First-principles data

r²SCAN+rVV10 predicts that a 4-atom Ru cluster on β-Si3N4(10-10) with 4.5 NH2 and 4.5 NH per nm² (lowest heaped or upright form) (remark: may include a change of the surface itself; an atom lies within the surface) has a Bader charge transfer from the cluster to the support (positive when the cluster loses electrons) of -0.18 e, a cluster-projected net spin moment, Hirshfeld scheme of 4.0 μ_B and a cluster/support interaction energy with the isolated cluster kept at its adsorbed geometry (positive for attraction) of 4.37 eV. r²SCAN+rVV10 predicts that Co_3 on unpassivated Si(100) p(2×2) (buckled-dimer reconstruction) (minimum-energy surface-parallel geometry) (remark: an atom lies within the surface; the flat form isn't level) has a Bader charge transfer from the cluster to the support (positive when the cluster loses electrons) of -0.69 e, a cluster-projected net spin moment, Hirshfeld scheme of 4.0 μ_B and a cluster/support interaction energy with the isolated cluster kept at its adsorbed geometry (positive for attraction) of 8.58 eV.